Simulation summary

Compound; Symmetry; System; Functional; Remark; Substitutional energy [eV]
ScTi2Ru3; P4/mmm; Au substituting for Ru (next to 6 Ru and 8 Ti), 1 in 12; r2SCAN meta-GGA; doubtful; 0.68
InSiTe₃; -; substitutional gallium on the indium site (Ga_{In}) in a sheet, 1 in 6; r2SCAN meta-GGA; -; 0.64
BaTiO₃; Amm2; substitutional cadmium on the titanium site (Cd_{Ti}), 1 in 8; r2SCAN meta-GGA; -; 9.86
Mg₄PdAg₂; R3̄m; substitutional cadmium on the silver site (Cd_{Ag}), 1 in 8; r²SCAN+SOC; -; 0.15
Sc₂GaAl₃N₆; P3m1; substitutional sulfur on the nitrogen site (S_{N}) (site 5 of 6), 1 in 24; HSE06 hybrid DFT; doubtful: it includes the strain energy of another functional's geometry; 3.04
Cr₄VTe₈; P3̄m1; substitutional selenium on the tellurium site (Se_{Te}) (3-fold site), 1 in 16; MS-B86bl; doubtful: it includes the strain energy of another functional's geometry; -0.40
MoAl₅; P6₃22; substitutional titanium on the aluminum site (Ti_{Al}) (site 3 of 3), 1 in 30; HSE06 hybrid DFT; -; 0.01
L12 Pt3Ag; Pm-3m; Fe substituting for Ag, 1 in 8; DFT (PBEsol); -; -0.84
alpha-cristobalite GeO₂; -; substitutional phosphorus on the oxygen site (P_{O}), 1 in 16; HSE06 hybrid DFT; -; 4.36
fluorite-type PtSn₂; -; substitutional aluminum on the tin site (Al_{Sn}), 1 in 16; r2SCAN meta-GGA; -; -0.76
PdSi₃P₂; P1; substitutional germanium on the silicon site (Ge_{Si}) (site 6 of 6), 1 in 18; TM; doubtful: the cell isn't fully relaxed; 0.33
TbIr3B2; P6/mmm; Ga substituting for B, 1 in 12; DFT (PBEsol); -; 0.16
Ru2Al3; I4/mmm; Ge substituting for Ru, 1 in 10; r2SCAN meta-GGA; -; 2.83
MgAl₂O₄; I4₁/amd; substitutional chromium on the magnesium site (Cr_{Mg}), 1 in 4; HSE06 hybrid DFT; doubtful: it includes the strain energy of another functional's geometry; 3.07
kotulskite (PdTe); P63/mmc; Br substituting for Te, 1 in 16; DFT-LDA; doubtful: it includes the strain energy of another functional's geometry; 0.02
RuIr₃Si₂; Pmc2₁; substitutional iron on the iridium site (Fe_{Ir}) (next to 6 Ir, 2 Ru and 5 Si), 1 in 12; r²SCAN+rVV10; doubtful: it includes the strain energy of another functional's geometry; 0.53